DFT results

gas-phase reaction Co(vtms)(CO)2(NO) → Co(CO)2(NO) + SiMe3(vinyl), vtms: vinyltrimethylsilane | ωB97M(2)//PBE0-D3(BJ) (remark: this method missed its lab check; the functionals disagree widely; far from the other functionals) | DH_298 (bond dissociation enthalpy): 213.0 kJ mol⁻¹
gas-phase reaction SiCl3I → SiCl2I + Cl | PBE0-D3(BJ) | DH_298 (bond dissociation enthalpy): 430.1 kJ mol⁻¹ | ΔS_rxn at 298 K and 1 bar: 151 J/(mol K)
the gas-phase reaction Hf(OMe)4(py) → Hf(OMe)4 + pyridine, py: pyridine | r2SCAN-D4//PBE0-D3(BJ) (remark: not checked against measurements) | DH_298 (bond dissociation enthalpy): 65.6 kJ mol⁻¹
gas-phase reaction SiH3(OiPr) → SiH3 + OiPr | ωB97M(2)//PBE0-D3(BJ) (remark: not checked against measurements) | DH_298 (bond dissociation enthalpy): 468.6 kJ mol⁻¹
gas-phase reaction Hf(NCO)(OMe)3 → Hf(OMe)3 + NCO | CCSD(T)//PBE0-D3(BJ) (remark: not checked against measurements) | DH_298 (bond dissociation enthalpy): 528.9 kJ mol⁻¹
the gas-phase reaction SiH3Ph → SiH3 + Ph | CCSD(T)//PBE0-D3(BJ) (remark: not checked against measurements) | DH_298 (bond dissociation enthalpy): 405.2 kJ mol⁻¹
gas-phase reaction ZnH(NMe2) → Zn(NMe2) + H | r2SCAN-D4//PBE0-D3(BJ) | DH_298 (bond dissociation enthalpy): 330.6 kJ mol⁻¹
gas-phase reaction BiCl2(SMe) → BiCl2 + SMe | ωB97M-V//PBE0-D3(BJ) (remark: not checked against measurements) | DH_298 (bond dissociation enthalpy): 210.0 kJ mol⁻¹ | Gibbs free energy of reaction at 298 K and 1 bar: 161 kJ mol⁻¹ | Gibbs free energy of reaction at 500 K and 1 bar: 126 kJ mol⁻¹ | Gibbs free energy of reaction at 700 K and 1 bar: 92 kJ mol⁻¹
gas-phase reaction Sb(NEtMe)3 → Sb(NEtMe)2 + NEtMe | CCSD(T)//PBE0-D3(BJ) (remark: not checked against measurements) | DH_298 (bond dissociation enthalpy): 237.6 kJ mol⁻¹
the gas-phase reaction BMe2(tBu) → BMe2 + tBu | ωB97M-V//PBE0-D3(BJ) (remark: not checked against measurements) | DH_298 (bond dissociation enthalpy): 394.8 kJ mol⁻¹ | Gibbs free energy of reaction at 298 K and 1 bar: 336 kJ mol⁻¹ | Gibbs free energy of reaction at 500 K and 1 bar: 295 kJ mol⁻¹ | Gibbs free energy of reaction at 700 K and 1 bar: 255 kJ mol⁻¹
gas-phase reaction MnCp(CO)2(PF3) → MnCp(CO)2 + PF3 | PBE0-D3(BJ) (remark: this method missed its lab check; a ground state's spin is unsure) | DH_298 (bond dissociation enthalpy): 188.9 kJ mol⁻¹ | ΔS_rxn at 298 K and 1 bar: 205 J/(mol K)
gas-phase reaction AuMe3(PMe3) → AuMe3 + PMe3 | CCSD(T)//PBE0-D3(BJ) | DH_298 (bond dissociation enthalpy): 173.2 kJ mol⁻¹
gas-phase reaction Mg(EtCp)2 → Mg(EtCp) + EtCp | PBE0-D3(BJ) (remark: not checked against measurements) | DH_298 (bond dissociation enthalpy): 320.1 kJ mol⁻¹ | ΔS_rxn at 298 K and 1 bar: 205 J/(mol K)
gas-phase reaction Ru(iPr-fmd)3 → Ru(iPr-fmd)2 + iPr-fmd, iPr-fmd: N,N'-diisopropylformamidinato | ωB97M-V//PBE0-D3(BJ) (remark: not checked against measurements) | DH_298 (bond dissociation enthalpy): 279.2 kJ mol⁻¹ | Gibbs free energy of reaction at 298 K and 1 bar: 206 kJ mol⁻¹ | Gibbs free energy of reaction at 500 K and 1 bar: 156 kJ mol⁻¹ | Gibbs free energy of reaction at 700 K and 1 bar: 107 kJ mol⁻¹
gas-phase reaction MgCp2(NHMe2) → MgCp2 + HNMe2 | CCSD(T)//PBE0-D3(BJ) (remark: not checked against measurements) | DH_298 (bond dissociation enthalpy): 51.1 kJ mol⁻¹
gas-phase reaction PH2Et → PH2 + Et | CCSD(T)//PBE0-D3(BJ) | DH_298 (bond dissociation enthalpy): 288.4 kJ mol⁻¹